Calculated properties

r2SCAN+rVV10 predicts that BiMgBaAs in I4/mmm, tetragonal has a lowest of the three principal plasma energies of 0.10 eV, a solar absorptivity of a planar surface of 52 %, a quasi-static Q_LSPR (−ε1/ε2) at 555 nm of 0.00, an optical reflectance for 555 nm light of 20 %, a daylight transmittance at a film thickness of 10 nm of 68 % and a difference in %R between polarizations (λ = 555 nm) of 17 points.